Computed values

hexagonal AlN(10-10)/cubic GeTe(100) interface by r2SCAN+rVV10 -> work of separation per unit area 1.21 J/m², closest atomic contact across the interface 2.00 angstrom, interfacial dipole -0.63 eV